First-principles data

ωB97M-V/SMD//B3LYP-D4 with no outer waters gives aqueous [Nb(C6H4O2)(C6H5O2)(OH)2(H2O)] (distorted octahedral, singlet, ligand bound by 3 phenolic O, protonated at phenolic O; ligand, in any protonation state: catecholate) a lowest Wiberg bond order from Nb to the ligand's phenolic O of 0.67, a highest Wiberg bond order from Nb to the ligand's phenolic O of 0.85, a smallest WBI between Nb and coordinated OH⁻ of 0.92, a largest Wiberg index between niobium and any coordinated OH⁻ of 0.95 and a Nb–OH₂ bond order (Wiberg) of 0.25.